r²SCAN run on Ti2CrMoAl12 (space group P4/mmm), +1.5% uniaxial strain along [100] finished: density of states within about 0.4 eV of the Fermi energy = 0.318 states/eV per atom, spin polarization near the Fermi level = -12.94 %, largest on-site spin moment = 2.710 μ_B